Calculated properties

elementary step BCl₃* + * → BCl₂* + Cl* on Ir(111)
functional: r²SCAN+rVV10//rev-vdW-DF2
remark: not checked against measurements
reaction energy for separately adsorbed reactants and products: -0.63 eV

amorphous TiO₂ with 4.1 OH/nm², reaction O-H* + Ru(chd)(CO)3 → O-Ru(CO)3(chd·H)* (Ru(chd)(CO)3 = tricarbonyl(1,3-cyclohexadiene)ruthenium), 1.46 nm² cell
functional: optB88-vdW//r²SCAN+rVV10
remark: not checked against measurements; one patch of a glass that a learned potential made
reaction energy with the products still adsorbed, referenced to the separated reactants: -1.20 eV

monoclinic ZrO₂(1̄11), hydroxylated (4.5 bridging OH per nm²), reaction O-H* + Hf(NMe2)4 → O-Hf(NMe2)3* + HNMe2 (Hf(NMe2)4 = tetrakis(dimethylamido)hafnium), 1.33 nm² cell
functional: HSE06-D3(BJ)//r²SCAN+rVV10
remark: not checked against measurements
overall reaction energy, separated reactants to separated products: -3.54 eV

SiO* + * → O* + Si* on Al/Ir-terminated IrAl(110), with * a surface site
functional: optB88-vdW//rev-vdW-DF2
remark: not checked against measurements; a pose that displaces a surface atom is lower
reaction energy for separately adsorbed reactants and products: 0.16 eV

clean ruthenium (0001) surface, reaction C4H9S* + H2O → BuSH + OH* at a full inhibitor layer of butanethiol (bound by BuSH → C4H9S* + ½ H2; 5.7 per nm²), 1.57 nm² cell
functional: optB88-vdW//r²SCAN+rVV10
remark: r2SCAN+rVV10 missed its lab check on layers' densities and losses
reaction energy with the products still adsorbed, referenced to the separated reactants: 0.89 eV
overall reaction energy, separated reactants to separated products: 2.19 eV
annealed-surface reaction energy, separated reactants to separated products: 1.52 eV
energy cost of desorbing the volatile by-product: 1.30 eV

Si(001)-(2×1):H surface, apart from the reacting sites, reaction SiH3* + H* → SiH2* + H2(g) (elimination from an adsorbed fragment; the group's H leaves with the other site's H, and its Si atom bonds to that site) at neighbouring atoms of two dimers in one row (Si-SiH3 and Si-H), 2.36 nm² cell
functional: RPBE//r²SCAN+rVV10
remark: not checked against measurements
ΔE to the non-interacting products (reaction energy): 1.06 eV
ΔE_r to the adsorbed product state, prior to desorption: 1.11 eV
energy needed to release the adsorbed product into the gas phase: -0.05 eV

reaction Al(Me-amd)* → Al* + Me-amd* on Al/Sc-terminated Al3Sc(111), Me-amd: N,N'-dimethylacetamidinate
functional: rev-vdW-DF2
remark: this method puts whole depositions too far uphill
reaction energy for separately adsorbed reactants and products: -0.13 eV

SiBr₄* decomposition to SiBr₃* + Br* on the Si termination of C49-TiSi₂(021) in the a < c < b cell setting
functional: optB88-vdW//rev-vdW-DF2
remark: not checked against measurements
reaction energy for separately adsorbed reactants and products: -1.34 eV